First-principles data

At the r2SCAN+rVV10 level, the reaction N-H* + BCl3 → N-BCl2* + HCl (first ligand exchange) on β-Si3N4(0001) surface with 6.0 NH2/nm² and 6.0 NH/nm² (surface supercell of 1.50 nm²) shows a bond distance of the new B-N bond in the product state of 1.38 Å.